Computed values

When Mg$_{3}$Hf$_{2}$TiIr$_{3}$Ga$_{3}$ (Imm2, orthorhombic) (+3.6% biaxial strain in the (001) plane, other dimensions held) is calculated with HSE06, the calculated band gap is 1.27 eV. We ran r2SCAN on Al$_{2}$NP (P3m1, trigonal) (+1.6% biaxial strain in the (11-20) plane) and found that its volume per atom is 15.3 Å³ per atom. When BaPtSbGe2 (Fmm2) is calculated with HSE06, the calculated band gap is 0.00 eV. We ran SCAN+rVV10 on HfZrTiTe$_{3}$S$_{3}$ (P1, triclinic) and found that its DOS near E$_{F}$ (about ±0.4 eV) is 0.207 states/eV per atom and its alloy formation enthalpy from the R3 parent compounds HfZrTiS$_{6}$ and HfZrTiTe$_{6}$ is 13.21 meV per atom. We ran SevenNet-0 (machine-learned potential) on ZrAuGa (C2/m, monoclinic) and found that its volume per atom is 18.6 Å³ per atom. We ran HSE06 on SrPd$_{3}$Au$_{2}$ (P6/mmm, hexagonal) (remark: doubtful: it includes the strain energy of another functional's geometry) and found that its ΔH$_{f}$ is -0.55 eV/atom. We ran HSE06 on Ge$_{2}$S$_{3}$ (R$\bar{3}$, rhombohedral) (+2% uniaxial strain along [0001]) and found that its calculated minimum direct band gap is 1.130 eV. When cubic Ca$_{2}$Sn (Fm$\bar{3}$m, cubic) is calculated with HSE06, the calculated band gap is 1.06 eV. Experiment gives Ca2Sn (Pnma) a band gap of 0.9 eV (298 K). We ran PET-OMAD-S (machine-learned potential) on B$_{2}$Al$_{4}$P$_{3}$As$_{3}$ (P3m1, trigonal) and found that its ΔH$_{f}$ is -0.12 eV/atom. We ran vdW-DF on Cu2SiS3 (Cmc21) (remark: without LO-TO splitting) and found that its maximum zone-center phonon frequency (no LO-TO splitting) is 511 cm⁻¹. We ran optB88-vdW on ScLiSe$_{2}$ (R3m, rhombohedral) and found that its volume per atom is 22.8 Å³ per atom. When RbLiCdO2 (C2/m) (+3% biaxial strain in the (001) plane) is calculated with MACE-MPA-0 (machine-learned potential), the strain energy per atom is 8.415 meV per atom and the avg. in-plane stress (+ = tension) is 2.543 GPa. When ordered CdS$_{0.75}$Se$_{0.25}$ (Pmm2, orthorhombic) is calculated with r²SCAN+D4, the static k value is 9.2. We ran MACE-MPA-0 (machine-learned potential) on ZrVRu$_{2}$ (Fm$\bar{3}$m, cubic) (remark: without LO-TO splitting) and found that its maximum zone-center phonon frequency (no LO-TO splitting) is 225 cm⁻¹. When HgCd$_{2}$Zn$_{3}$Te$_{6}$ (P3m1, trigonal) is calculated with PBEsol, the K$_{0}$ is 45 GPa. We ran PET-OMAD-S (machine-learned potential) on Sc$_{3}$GeTe$_{2}$ (Immm, orthorhombic) (on the lattice of Sc3SiTe2) (remark: without LO-TO splitting) and found that its maximum zone-center phonon frequency (no LO-TO splitting) is 254 cm⁻¹.